DFT results

r2SCAN meta-GGA gives a (20-23) slab of AlMn$_{3}$Nb$_{2}$ (No. 194) a surface energy of 2.42 J/m².